Simulation summary

According to PBE0-D3(BJ) on r2SCAN+rVV10 geometries, one Xe atom in densified non-crystalline SiO2 (at the bottleneck of one simulation cell, within a ring of 9 Si and 9 O, centered 1.64 Å from the nearest atom of the unperturbed glass, shortest contact Xe···O 2.68 Å) (remark: not checked against measurements; the glass is a bond-switching model) has a permeation barrier (highest point on the lowest-barrier path through the glass, relative to the free gas) of 4.43 eV and a diffusion activation energy ED (maximum along the most favourable pathway through the glass, measured from the most stable site) of 3.66 eV.